Calculated properties

PBE gives ordered Hg0.5Zn0.5Se0.5Te0.5 (space group P3m1, no. 156) (remark: doubtful) a Voigt–Reuss–Hill shear modulus of 16.10 GPa, a Young's modulus E in the Hill approximation of 43.20 GPa, an elastic modulus C11 of 63.56 GPa, an elastic modulus C12 of 36.80 GPa, an elastic modulus C13 of 31.14 GPa and an elastic modulus C33 of 86.61 GPa.
PBE gives InGaBi2 (space group P4/mmm) (+4.5% biaxial strain in the (001) plane) a unit cell dimension a of 4.215 Å, a c lattice constant of 6.645 Å, a density ρ of 8.476 g/cc, a mean nearest-neighbor separation of 3.285 Å, a d_min(Bi–first shell) of 3.249 Å and a d_max from Bi to its first coordination shell of 4.215 Å.